{"formula": "Ir4Ta2ScYSb4", "sg": "P21, #4", "case": "periodic 2/2 multilayer", "xc": "r2SCAN meta-GGA", "mean distance from Y to its 10 nearest neighbours [Å]": 3.037, "mean distance from Sc to its 10 nearest neighbours [Å]": 3.000}